Calculated properties

Within mBEEF, Ti₂Mg₃Al₃ [Pmmm] is found to have a density of states within about 0.2 eV of the Fermi energy of 0.457 states/eV per atom. Hf₄TiAl₃ [Fmmm] (+4.5% biaxial strain in (001), no Poisson relaxation) was studied in PBEsol, where its density of states within about 0.2 eV of the Fermi energy equals 1.062 states/eV per atom, its strain energy per atom equals 53.53 meV/atom and its average in-plane stress (tensile positive) equals 9.617 GPa. Within r2SCAN+rVV10, YbPt [Pm-3m] (+2.4% biaxial strain in (111), no Poisson relaxation) is found to have a density of states within about 0.2 eV of the Fermi energy of 0.245 states/eV per atom, a ⟨vF⟩ of 3.107 10⁵ m/s, a strain energy per atom of 15.28 meV/atom and an average in-plane stress (tensile positive) of 4.839 GPa. Within PBEsol, NbIrCuAl₅ [P3m1] is found to have a density of states within about 0.2 eV of the Fermi energy of 0.481 states/eV per atom. Within MS-PBEl, CrPd₂Cu₆ [C2/m] is found to have a density of states within about 0.2 eV of the Fermi energy of 0.400 states/eV per atom, a spin polarization P close to the Fermi level of 15.57 % and a maximum local spin moment of 3.244 Bohr magnetons. Within PBEsol, La₄GeAsTe₂ [P2/m] is found to have a density of states within about 0.2 eV of the Fermi energy of 0.336 states/eV per atom. Within HSE06, Lu₄AsTe₃ [Cmmm] (at a pressure of 1 GPa) is found to have a density of states within about 0.2 eV of the Fermi energy of 0.314 states/eV per atom. PbHg₄S₅ [I4/mmm] (at a pressure of 2 GPa) was studied in HSE06, where its density of states within about 0.2 eV of the Fermi energy equals 0.144 states/eV per atom.